Compound & Space group & Case & observed & Functional & Remark & Formation energy [eV per atom] \\
\hline
In4ZnMgN4F4 & F-43m, no. 216 & - & - & PBE & - & -0.8 \\
ZnMgO2 & P3m1, no. 156 & - & - & PBEsol+D3 & doubtful: it includes the strain energy of another functional's geometry & -2.1 \\
Mn2Fe5NiB4 & Pm & - & - & PET-OMat-S (machine-learned potential) & - & -0.3 \\
SnTiBa2O6 & Fm-3m, no. 225 & - & - & PBEsol & - & -2.8 \\
CaCl2-type PtO2 & - & - & PtO2 (phase not stated): formation enthalpy = -133.98 kJ/mol (298 K) & vdW-DF-cx & - & -0.8 \\
Ag5FCl4 & I4/mmm, no. 139 & - & - & PBEsol & - & -0.5 \\
TiNbSi4 & F222, no. 22 & - & - & optB88-vdW & doubtful: it includes the strain energy of another functional's geometry & -0.4 \\
CuMgO2 & P3m1, no. 156 & - & - & MACE-MPA-0 (machine-learned potential) & - & -1.6 \\
WSnS4 & P-6m2 & - & - & WC & doubtful: it includes the strain energy of another functional's geometry & -0.4 \\
Zn2HgS2Se & P3m1, no. 156 & - & - & LDA & - & -0.6 \\
Pb2GeSe3 & P3m1, no. 156 & ordering with P3m1 symmetry, 33% of pairs unlike & - & PBEsol & - & -0.4 \\
Ga6PAs2Sb3 & P3m1, no. 156 & - & - & PBE & - & -0.2 \\
Cs2N2O3S3 & Pm, no. 6 & - & - & PBEsol & - & -0.6 \\
TiHfGe2 & P21/m, no. 11 & - & - & PBEsol & - & -0.7 \\
HfSn2SiO8 & R3m, no. 160 & - & - & LAK & doubtful: it includes the strain energy of another functional's geometry & -2.4 \\
SnTaS2Se2 & C2/m, no. 12 & - & - & MACE-MPA-0 (machine-learned potential) & doubtful: it includes the strain energy of another functional's geometry & -0.6 \\
alpha-quartz SiO2 & - & - & formation enthalpy = -911 kJ/mol (α-quartz, 298 K) & AM05 & - & -2.7 \\
NbTiCa2O6 & P4/mmm, no. 123 & - & - & MACE-MPA-0 (machine-learned potential) & - & -3.0 \\
NiRuGe4 & R-3m, no. 166 & - & - & PBEsol & - & -0.2 \\
PbTiBa2O6 & P4/mmm, no. 123 & - & - & r2SCAN & doubtful: it includes the strain energy of another functional's geometry & -2.6 \\
Ge3Se2S4 & P-1, no. 2 & - & - & LDA & doubtful: it includes the strain energy of another functional's geometry & -0.3 \\
CuPbCeO4 & I4mm, no. 107 & - & - & r2SCAN & - & -2.1 \\
Li3As & P63/mmc, no. 194 & - & formation enthalpy = -340 kJ/mol, or -0.881 eV/atom & rSCAN & - & -0.8 \\
WTa & Amm2, no. 38 & - & - & PBE & - & -0.1 \\
W2Al2BC & Amm2 & - & - & PET-MAD-S 1.6 (machine-learned potential) & - & 0.2 \\
ReNbS4 & - & ultrathin sheet & - & PBEsol & - & -1.0 \\
BiScO2Te & I4mm, no. 107 & - & - & MACE-MPA-0+D3(BJ) (machine-learned potential) & - & -2.0 \\
Cd2BaCTe & P3m1, no. 156 & - & - & vdW-DF-C09 & - & 0.0 \\
Al2NCl & Pmn21, no. 31 & - & - & rev-vdW-DF2 & - & -1.0 \\
WO3 & P-421m & - & WO3 (α): formation enthalpy = -842.9 kJ/mol (298 K) & revPBE & - & -2.0 \\
cubic GeTe & Fm-3m, no. 225 & - & GeTe (R3m): formation enthalpy = -33.4 kJ/mol (298 K) & PBEsol & - & -0.1 \\
TiHfGe2Si2 & C2 & - & - & r2SCAN & doubtful: it includes the strain energy of another functional's geometry & -0.4 \\